Calculated properties

CrS2 in P63/mmc, no spin | HSE06+D3 | enthalpy of formation -0.43 eV/atom
tetragonal Ga4SiSe4 in I-4, tetragonal | HSE06 | enthalpy of formation -0.57 eV/atom
monoclinic In2WO4 in Cm, monoclinic, without spin polarization | r2SCAN | enthalpy of formation -1.69 eV/atom
cubic CaIn2S4 in Fd-3m, cubic | HSEsol | enthalpy of formation -1.11 eV/atom
TaW2 in P-3c1 | r2SCAN | enthalpy of formation 0.07 eV/atom
tetragonal Nb2VGe2 in P4/mbm, tetragonal | r2SCAN | enthalpy of formation -0.43 eV/atom
hexagonal ordered Hf0.25Ti0.75 in P6/mmm, hexagonal | r2SCAN | enthalpy of formation -0.01 eV/atom
hexagonal TaC in P6_3/mmc, hexagonal | r2SCAN | enthalpy of formation -0.64 eV/atom [observed: TaC (Fm-3m): formation enthalpy -144 kJ/mol]
cubic TiO2 in Pn-3m, cubic | r2SCAN+rVV10 | enthalpy of formation -3.14 eV/atom [observed: TiO2 (TiO2 type): formation enthalpy -945 kJ/mol]
trigonal Ba2Mg3SnSb3 in P-3m1, trigonal | r2SCAN | enthalpy of formation -0.92 eV/atom
cubic Sr15LaBi12Br4 in Im-3m, cubic | LDA | enthalpy of formation -1.11 eV/atom
rhombohedral LiTi3C2O2 in R-3m, rhombohedral | r2SCAN | enthalpy of formation -1.97 eV/atom